A Ge vacancy neighboring a P dopant on a Ge site in zinc-blende Si0.5Ge0.5 (an ordered alloy, net spin 1 μB at charge 0 and 0 μB at charge -1) was studied in r2SCAN (remark: the same atoms are lower as another defect; it has rearranged away from the named sites; a lower electronic state was found; one vibration describes it poorly; from an extrapolated curve; such values missed their lab check), where its Huang Rhys factor (charge 0, from the geometry of charge -1) equals 20. A Hf dopant on a Si site neighboring a F dopant on an O site in low quartz (SiO2) (net spin 0 μB at charge +1 and 1 μB at charge 0, in a metastable form at charge +1) was studied in DD-r2SCAN (remark: it has rearranged away from the named sites; one charge is never the lowest (negative U); one vibration describes it poorly; such values missed their lab check), where its Huang Rhys factor (charge +1, from the geometry of charge 0) equals 120, its effective phonon energy (charge +1, along the +1/0 configuration coordinate) equals 34 meV, its Huang Rhys factor (charge 0, from the geometry of charge +1) equals 68, its effective phonon energy (charge 0, along the +1/0 configuration coordinate) equals 30 meV and its emission width at 0 K (hole capture at charge 0) equals 0.75 eV. A N dopant on an O site in anatase TiO2 (net spin 1 μB at charge +4 and 2 μB at charge +3, in a metastable form at charge +4) was studied in HISS (remark: it has rearranged away from the named sites; one charge is never the lowest (negative U); one vibration describes it poorly; from an extrapolated curve; such values missed their lab check), where its Huang Rhys factor (charge +3, from the geometry of charge +4) equals 110.